First-principles data

Within HSE06@PBE, a free-standing 2D crystal of ordered InSe0.75S0.25 (ε_biax = +4% in plane) (remark: doubtful) is found to have an electron affinity of 4.82 eV. Within PBE+D3(BJ), Ag2Te [#216] (under 0.5 GPa pressure) (remark: doubtful: the average over energy may be far from the value at the Fermi level itself, and can even change the other way) is found to have a density of electronic states g(E) within roughly 0.2 eV on either side of the Fermi level of 0.112 states/eV per atom.